Simulation summary

HfZrNi4Cu6 (Immm) by mBEEF (remark: doubtful: it includes the strain energy of another functional's geometry) => mixing enthalpy with respect to P6/mmm ZrNi2Cu3 and P6/mmm HfNi2Cu3 -0.098 meV atom⁻¹